DFT results

r2SCAN with semicore states predicts that a Ga atom (bonded to 5 O at 1.91 to 2.00 Å) in amorphous multicomponent oxide with In, Ga and Zn cations in a mole ratio of 2:1:2 (melt-quench model no. 7, without defects) (remark: such values missed their lab check; a learned potential made the glass) has a quadrupole interaction constant C_Q of the ⁷¹Ga nucleus of 18.3 MHz.
TASK gives interstitial O near the interface of amorphous Al2O3 on amorphous In3GaZn2O8 (2.4 Å into the amorphous In3GaZn2O8 from interface 1, bonded to 2 Ga + 1 O at charge +2, bonded to 2 Ga + 1 Zn at charge -2) (remark: one site in one model; a metastable level in HSE06; the glass itself may hold the carrier; the defect moves or rebonds away from this site; its depth differs with its charge; the same calculation in HSE06 missed its lab check) a (0/-1) charge transition level above the a-In3GaZn2O8 VBM of 0.56 eV.
HSE06 band edges on the r2SCAN+rVV10 line-up predicts that a shorted capacitor of polar (Pca21) Hf0.5Zr0.5O2 (001) between TaC(001) electrodes (8 cation planes thick, ordered alloy, rock-salt TaC strained to fit the film, abrupt single-domain model, polarization counted from cubic fluorite) (remark: this method missed its lab check; the electrode is strained by up to 5.3%) has a Φn (P pointing away from the interface) of 3.26 eV, an n-type SBH (polarization into the interface) of 1.72 eV, a hole injection barrier at the electrode from which the polarization points away of 2.53 eV and a depth of the valence-band maximum below the electrode Fermi level (P toward the interface) of 4.07 eV.
HSE06 (partly with r2SCAN force constants) + T-matrix and Boltzmann transport gives Ga-site Au (AuGa) in GaInZnO4 in R3m (ordered approximant, 1×10²⁶ neutral defects/m³) (remark: the same calculation in r2SCAN missed its lab check; the real, disordered material conducts heat much less well) an avg. phonon-defect relaxation rate 1/τ_def (f = 1.5 THz) of 47 ns⁻¹.
BEEF-vdW on rev-vdW-DF2 geometries gives an ordered monolayer of the amine C6H7N (R-NH2 → RNH2*, R = phenyl) on bare Rh(111) (4.6 molecules per nm², 2 per cell) (remark: not checked against measurements; not every molecule is bonded to the surface) a monolayer formation energy per molecule from the uncoated substrate and the vapor (negative values favorable) of -0.66 eV.
r2SCAN on r2SCAN+rVV10 geometries gives a C atom (in C5H7O; bonded to 3 H and C; one of 2 alike) of reacted acetylacetone (enol) (split into C5H7O (on Ti), O (on Ti) and H (on Ti)) on clean (0001) surface of titanium (surface coverage 0.84 nm⁻²) (remark: other products may be lower) a net Bader charge of the carbon atom in the ground state of -0.04 e, a net Bader charge of the core-ionized carbon atom, core-hole charge included of -1.15 e, a change in adsorbate Bader electron population from the ground state to the core-hole state (overestimates electron transfer) of 0.57 and a spread of the C 1s initial-state shifts across like atoms (highest minus lowest) of 0.33 eV.
r2SCAN+rVV10 on rev-vdW-DF2 geometries gives an ordered monolayer of the carboxylic acid C12H25NO2 (R-COOH → RCOO* + H*, R = 11-aminoundecyl, H* on a surface anion) on bare (0001) surface of α-Al2O3 (1-molecule cell, 5.11 molecules/nm²) (remark: this kind of calculation missed its lab check; such changes were mostly too negative) a work function shift relative to the uncoated surface, from the vacuum potential step in the absence of band bending of -0.48 eV.
PBEsol on r2SCAN geometries gives Al-site Ge (GeAl) in AlTa2C in P63/mmc (remark: not checked against measurements) a Ge impurity formation energy, referenced to bulk Ge and bulk Al of 0.15 eV.
PBEsol on HSE06 geometries predicts that Zn on La's site in hexagonal La2O3 in P-3m1 (charge 0, spin 1/2, about Cs symmetry, nucleus: O with 1 Zn at 2.01 Å and 3 La at 2.43 to 2.53 Å, 3.11 Å from the atom with the most spin, mean of 2 alike) (remark: a lower, rearranged state exists) has a ¹⁷O A_iso of -2.55 MHz, a ¹⁷O anisotropic hfi parameter (A∥ − a)/2 of -9.15 MHz, a CQ(¹⁷O) of -2.66 MHz and a site spin magnetisation (Voronoi-cell integration) of 0.059 electrons.
harmonic transition-state theory on optB88-vdW//rev-vdW-DF2 gives SiI2OC(CH3)(CHC(CH3)(O))* → acac* + SiI2* on Co/Si-terminated CoSi2(110) (acac: acetylacetonate) (remark: the same calculation in rev-vdW-DF2 missed its lab check on barriers) a base-10 logarithm of the forward reaction rate constant in s⁻¹ at 200 °C of 7.9, a base-10 logarithm of the forward reaction rate constant in s⁻¹ at 300 °C of 8.6 and a base-10 logarithm of the forward reaction rate constant in s⁻¹ at 400 °C of 9.2.
HSE06 (relaxed in HSE06) gives amorphous indium gallium oxide (3:1 In:Ga) with one O replaced by F (fourfold O site in the pristine host with Ga at 1.85 Å and In at 2.17, 2.31 and 2.32 Å, EF = EC, ½F2 and ½O2 as references) (remark: a learned potential made the glass; not checked against measurements; one site in one model) a formation energy at charge +1 of -0.76 eV.
ωB97X-D3(BJ) gives RhCl3 + SiHCl3 → Rh(SiCl3)Cl2 + HCl (silylation, gas phase) (remark: a ground state's spin is unsure) a 298 K reaction entropy at 1 bar of -19.8 J/(mol K) and a zero-point energy correction to the reaction enthalpy of -5.3 kJ mol⁻¹.
rev-vdW-DF2 gives the elementary step Ru(dmbd)(CO)3* → Ru(CH3C(CH)C(CH2)CH3)(CO)3* + H* on CO-precovered Ru(0001) (7.5 CO/nm²) (1.59 nm² cell, dmbd: 2,3-dimethylbutadiene) (remark: this method missed its lab check on clean surfaces' barriers; the barrier may be too high, as the path starts above the reactants' lowest state; only an estimate, as no saddle converged; it binds differently on the clean surface) a transition-state energy relative to that on the clean surface, both referenced to the gas phase of 1.13 eV.
rev-vdW-DF2 gives an ordered monolayer of the thiol C11H25NS (R-SH → RS* + ½ H2, R = 11-aminoundecyl) on (110) face of bare tungsten (1-molecule cell, 3.54 molecules/nm²) (remark: this kind of calculation missed its lab check) a height of the monolayer's topmost atom above that of the uncoated surface, excluding hydrogen atoms of 11.7 Å.
r2SCAN+rVV10 gives a C atom (in C9H17N2O3Zr; bonded to H, 2 C and Zr; one of 5 alike) of the adsorbed product of the step O-Zr(C5H5)(NMe2)2* + O3 → O-Zr(C5H5)(NMe2)(NMeCH2-OOOH)* (earlier: ZrCp(NMe2)3 binds at O-H and loses NMe2 as HNMe2) on SiO2(101) (α-cristobalite, single SiOH: 4.9 nm⁻²) (surface coverage 0.61 nm⁻²) (remark: the product may have lower forms) a shortest C–C bond length of 1.41 Å, a maximum C–C bond length of 1.42 Å and a height relative to the topmost heavy atom of the surface before adsorption of 2.7 Å.
RPBE//rev-vdW-DF2 predicts that CH3CH2O on Ir(111) + 2.5 Me-amd/nm² precoverage (1.61 nm² cell, Me-amd: N,N'-dimethylacetamidinate) (remark: the same calculation in rev-vdW-DF2 missed its lab check on clean surfaces) has an E_form (ref. CH4(g), H2O(g), H2(g)) of 2.82 eV.